Simulation summary

[transition-state theory on PBEsol with r2SCAN+rVV10's prefactor] isolated Nb adatom at the B-type step (triangular microfacet) on Cu(111) (remark: the same calculation in r2SCAN+rVV10 missed its lab check on barriers; the adatom is metastable, as it's lower once it enters or rearranges the surface; functionals disagree on its spin): periphery-diffusion hopping rate per path along the foot of the step at 25 °C = 6.1e+07 s⁻¹, periphery-diffusion hopping rate per path along the foot of the step at 100 °C = 4.9e+08 s⁻¹, periphery-diffusion hopping rate per path along the foot of the step at 250 °C = 5.3e+09 s⁻¹, periphery-diffusion hopping rate per path along the foot of the step at 400 °C = 2e+10 s⁻¹
[transition-state theory on RPBE with PBEsol's prefactor] isolated W adatom on Rh(111) at an A step (square microfacet) (remark: the same calculation in r2SCAN+rVV10 missed its lab check on barriers; the adatom is metastable, as it's lower once it enters or rearranges the surface): periphery-diffusion hopping rate per path along the foot of the step at 25 °C = 0.010 s⁻¹, periphery-diffusion hopping rate per path along the foot of the step at 100 °C = 8.2 s⁻¹, periphery-diffusion hopping rate per path along the foot of the step at 250 °C = 17000 s⁻¹, periphery-diffusion hopping rate per path along the foot of the step at 400 °C = 1.2e+06 s⁻¹
[transition-state theory on RPBE with PBEsol's prefactor] Rh/Nb(110), single adatom at a close-packed step (remark: the same calculation in r2SCAN+rVV10 missed its lab check on barriers; the slab's magnetism may be an artefact): periphery-diffusion hopping rate per path along the foot of the step at 25 °C = 59000 s⁻¹, periphery-diffusion hopping rate per path along the foot of the step at 100 °C = 1.9e+06 s⁻¹, periphery-diffusion hopping rate per path along the foot of the step at 250 °C = 1e+08 s⁻¹, periphery-diffusion hopping rate per path along the foot of the step at 400 °C = 9.5e+08 s⁻¹
[transition-state theory on RPBE with r2SCAN+rVV10's prefactor] isolated Mn adatom on Al(111) at an A step (square microfacet) (remark: the same calculation in r2SCAN+rVV10 missed its lab check on barriers; the adatom is metastable, as it's lower once it enters or rearranges the surface): periphery-diffusion hopping rate per path along the foot of the step at 25 °C = 300000 s⁻¹, periphery-diffusion hopping rate per path along the foot of the step at 100 °C = 8.1e+06 s⁻¹, periphery-diffusion hopping rate per path along the foot of the step at 250 °C = 3.4e+08 s⁻¹, periphery-diffusion hopping rate per path along the foot of the step at 400 °C = 2.7e+09 s⁻¹
[transition-state theory on RPBE with PBEsol's prefactor] isolated Ag adatom at the B-type step (triangular microfacet) on Pt(111) (remark: the same calculation in r2SCAN+rVV10 missed its lab check on barriers; the program warned about an electronic state): periphery-diffusion hopping rate per path along the foot of the step at 25 °C = 2.1e+08 s⁻¹, periphery-diffusion hopping rate per path along the foot of the step at 100 °C = 1.3e+09 s⁻¹, periphery-diffusion hopping rate per path along the foot of the step at 250 °C = 9.9e+09 s⁻¹, periphery-diffusion hopping rate per path along the foot of the step at 400 °C = 3.1e+10 s⁻¹
[transition-state theory on RPBE] a single Au adatom at a close-packed step of fcc Co(100) (remark: the same calculation in r2SCAN+rVV10 missed its lab check on barriers): periphery-diffusion hopping rate per path along the foot of the step at 25 °C = 3.1e+09 s⁻¹, periphery-diffusion hopping rate per path along the foot of the step at 100 °C = 1.1e+10 s⁻¹, periphery-diffusion hopping rate per path along the foot of the step at 250 °C = 4.6e+10 s⁻¹
[transition-state theory on r2SCAN+rVV10 with PBEsol's prefactor] Ru/V(110), single adatom at a close-packed step (remark: this method missed its lab check on barriers; the program warned about an electronic state): periphery-diffusion hopping rate per path along the foot of the step at 25 °C = 87000 s⁻¹, periphery-diffusion hopping rate per path along the foot of the step at 100 °C = 2.8e+06 s⁻¹, periphery-diffusion hopping rate per path along the foot of the step at 250 °C = 1.4e+08 s⁻¹, periphery-diffusion hopping rate per path along the foot of the step at 400 °C = 1.3e+09 s⁻¹
[transition-state theory on RPBE with r2SCAN+rVV10's prefactor] a single Cu adatom at a B step (with a triangular microfacet) of Re(0001) (remark: the same calculation in r2SCAN+rVV10 missed its lab check on barriers): periphery-diffusion hopping rate per path along the foot of the step at 25 °C = 440000 s⁻¹, periphery-diffusion hopping rate per path along the foot of the step at 100 °C = 9.2e+06 s⁻¹, periphery-diffusion hopping rate per path along the foot of the step at 250 °C = 3e+08 s⁻¹, periphery-diffusion hopping rate per path along the foot of the step at 400 °C = 2e+09 s⁻¹